{"formula": "zinc-blende GaAs", "sg": "F-43m", "case": "N on As's site next to a vacancy of Ga, charge -2, spin 1/2, about C1 symmetry, nucleus: As with 4 Ga at 2.45 to 2.50 Å, 4.16 Å from the atom with the most spin", "xc": "DD-PBE0 on HSE06 geometries", "quadrupole coupling eQVzz/h of ⁷⁵As [MHz]": 13.4, "net spin on the atom (in its Voronoi cell) [electrons]": 0.041}